Calculated properties

Task: estimate the r2SCAN result for Sc(BF4)3 (No. 176).
Answer: mean net atomic charge of Sc from Bader analysis 2.36 e, mean net atomic charge of B from Bader analysis 2.52 e and mean net atomic charge of F from Bader analysis -0.83 e

Q: What does r2SCAN+rVV10 give for La2In5Bi5 (No. 12)?
A: The mean net atomic charge of La from Bader analysis is 1.39 e, the mean net atomic charge of In from Bader analysis is -0.01 e and the mean net atomic charge of Bi from Bader analysis is -0.55 e.